First-principles data

formula; space group; case; method; result
CoV4Se8; C2/m; on the lattice of Ti4CoSe8; r2SCAN; "average nearest-neighbor distance ⟨d_NN⟩ 2.458 Å; average distance from the V site to its 6 nearest neighbors 2.550 Å"
BiSbO2Se; Cmmm; -2.25% biaxial strain in the (001) plane, other dimensions held; r2SCAN; "average nearest-neighbor distance ⟨d_NN⟩ 2.412 Å; shortest Bi nearest-neighbour distance 2.340 Å; longest Bi–neighbour distance in the first coordination sphere 2.340 Å"